DFT results

Task: estimate the rev-vdW-DF2 result for the reaction CO* → C* + O* on Ru(0001) precovered with 11.8 F per nm² (1.02 nm² cell) (remark: the barrier may be far too high, as the path may not begin at the reactant's lowest pose).
Answer: C-O distance in the transition state (breaking bond) 1.92 Å, magnitude of the transition state's imaginary frequency (rigid slab) 416 cm-1, net Bader charge on the adsorbate in the transition state -0.90 e and zero-point correction to the forward barrier -0.07 eV

Task: estimate the PBEsol on HSE06 geometries result for the titanium-boron pair (Ti_Mg–B_Mg) in MgO (charge +2, spin 1/2, about C1 symmetry, nucleus: O with 1 Ti at 2.01 Å and 4 Mg at 2.02 to 2.11 Å, 2.01 Å from the atom with the most spin).
Answer: isotropic ¹⁷O hyperfine coupling a 3.24 MHz, axial ¹⁷O hyperfine coupling b (A∥ = a + 2b) -3.57 MHz, quadrupole coupling eQVzz/h of ¹⁷O -0.93 MHz and net spin on the atom (in its Voronoi cell) 0.021 electrons

Task: estimate the RPBE//rev-vdW-DF2 result for SiH3 adsorbed on Si-terminated CoSi2(111) precovered with 1.3 iPr-amd per nm² (1.49 nm² cell, iPr-amd: N,N'-diisopropylacetamidinate) (remark: the same calculation in rev-vdW-DF2 missed its lab check on clean surfaces; the clean surface's cell may differ in width).
Answer: change in adsorption energy from the clean surface (positive if weaker) 0.40 eV

Task: estimate the LDA result for a 4-layer stack of WSi2N4 in AbBcBbA CaAbAaC AbBcBbA BcCaCcB stacking (sites lettered from the bottom, anions in capitals) (remark: not checked against measurements).
Answer: computed band gap 1.75 eV

Q: What does r²SCAN on HSE06 geometries give for C on O's site next to N on O's site in HfZrO4 (Pc) (polar orthorhombic phase, Hf and Zr in alternate (001) planes, charge 0, spin 1/2, on the O site with 2 Hf and 2 Zr at a mean 2.19 Å and the O site with 2 Hf and 2 Zr at a mean 2.19 Å, about C1 symmetry, nucleus: Hf with 6 O at 2.02 to 2.22 Å and 1 N at 2.41 Å, 3.63 Å from the atom with the most spin)?
A: The net spin on the atom (in its Voronoi cell) is 0.025 electrons.

Q: What does r2SCAN give for (001) cleavage through a layer of substitutional Ti on Mo sites in tetragonal MoSi2 (I4/mmm) (C11b structure, 2.44 Ti per nm² or 1 per 4 primitive cells of the plane, neutral cell, cut between atomic planes 1.33 Å apart, with Si outermost on both sides, with Ti in the crystal before cleaving)?
A: The Bader charge of Ti is 1.19 e, the shortest Ti-Si distance is 2.615 Å and the expansion normal to the sheet is 0.04 Å.

Q: What does RPBE//rev-vdW-DF2 give for the reaction BHCl2* → BHCl* + Cl* on Rh(100) (remark: further bonds break past the saddle)?
A: The activation barrier from the adsorbed reactant is 0.00 eV and the energy of the transition state relative to the gas-phase reactant is -0.92 eV.

Q: What does PBEsol ΔSCF on r²SCAN+rVV10 geometries give for a C atom (in C12H33N4Zr; bonded to 3 H and C; C-C 1.52 Å; one of 3 alike) of reacted Zr(NEtMe)4 (turned into C12H33N4Zr (with H from the slab, on O)) on amorphous Al2O3 with 7.2 OH per nm² (coverage 0.45 per nm²) (remark: its lab check passed, but had no case like this; one small patch, and a learned potential made the glass; the surface is metastable, as it has a lower form; other products may be lower)?
A: The core-level C 1s binding energy (from the vacuum level of the adsorbate-free surface, calibrated to one measured line) is 290.22 eV.

Q: What does r2SCAN give for V_O near the orthorhombic HfO2(100)/amorphous SiO2 interface (0.3 Å into the orthorhombic HfO2 from interface 1, at a site bonded to 2 Hf + 1 Si) (remark: one site in one model; the same calculation in HSE06 missed its lab check)?
A: The effective correlation energy U (charge -1) is 0.16 eV.

Q: What does TASK give for an O vacancy near the interface of amorphous La2O3 on amorphous SiO2 (1.5 Å into the amorphous La2O3 from interface 2, at a site bonded to 4 La) (remark: one site in one model; a metastable level in HSE06; a nearby site is lower; a lower state of another sort isn't counted; not converged with the cell's size; a lower structure may be missing; the same calculation in HSE06 missed its lab check)?
A: The transition level above valence band of amorphous La2O3 (+2/0) is 3.22 eV.

Task: estimate the HSE06 result for the tantalum-barium pair (Ta_Hf–Ba_Hf) in monoclinic HfO2 (P21/c) (charge 0, spin 1/2, about C1 symmetry, nucleus: Hf with 7 O at 2.03 to 2.23 Å, 2.16 Å from the atom with the most spin) (remark: this charge is never the stable one; the isotropic part lacks core polarization).
Answer: isotropic ¹⁷⁷Hf hyperfine coupling a -9.77 MHz and axial ¹⁷⁷Hf hyperfine coupling b (A∥ = a + 2b) -0.53 MHz

Q: What does r²SCAN on HSE06 geometries give for the tin-aluminum pair (Sn_Si–Al_Si) in alpha-quartz SiO2 (charge 0, spin 1/2, about C1 symmetry, nucleus: Sn with 4 O at 1.89 to 1.98 Å, part of the defect, 1.98 Å from the atom with the most spin) (remark: HSE06, which gave the structure, may spread the hole too far; the isotropic part lacks core polarization)?
A: The isotropic ¹¹⁹Sn hyperfine coupling a is 329 MHz and the axial ¹¹⁹Sn hyperfine coupling b (A∥ = a + 2b) is 7.69 MHz.

Task: estimate the PBEsol on r²SCAN geometries result for silver diffusion by exchange with a vacancy in orthorhombic Ni2Si (Pnma) (on Ni's site, paired with a vacancy of Ni, axes b < a < c, rich limits set by the pure elements or spontaneous vacancies, ignoring other compounds) (remark: the same calculation in r2SCAN missed its lab check; diffusion in real samples may be far faster).
Answer: activation energy of diffusion with equilibrium vacancies (Ni-rich) 2.34 eV and activation energy of diffusion with equilibrium vacancies (Si-rich) 1.40 eV

Task: estimate the HSE06-D3(BJ)//r²SCAN+rVV10 result for the reaction Cu(PMe3)2* + Cl* → Cu vacancy + CuCl(PMe3)2(g) at a top Cu atom (originally bonded to 3 Cl) on CuCl (110) (1.60 nm² cell) (remark: not checked against measurements; a state may be metastable; the whole slab distorted, so it may not be the real surface).
Answer: desorption energy of the etch product 2.52 eV

Q: What does optB86b-vdW on r²SCAN geometries give for zinc on the nitrogen site in trigonal Nb2N (P-31m) (the lowest of the inequivalent sites, rich limits set by the pure elements or spontaneous vacancies, ignoring other compounds) (remark: not checked against measurements)?
A: The solution energy (Nb-rich, Zn from bulk Zn) is 3.34 eV and the solution energy (N-rich, Zn from bulk Zn) is 6.49 eV.

Q: What does PBEsol (partly with r²SCAN force constants) + T-matrix and Boltzmann transport give for the oxygen monovacancy (V_O) in rhombohedral GaInZnO4 (R3m) (ordered model, (1 Zn + 3 In)-coordinated O site, charge +2, no free-carrier scattering, 1e20 defects/cm³, 300 K, relaxation-time approximation) (remark: the same calculation in r2SCAN missed its lab check on dopants that give free carriers; the defect's scattering is probably a little low; the real, disordered material conducts heat much less well; a lower structure may have been missed; this charge state may not be the stable one)?
A: The phonon mean free path (below which 50% of the heat is carried) is 200 nm.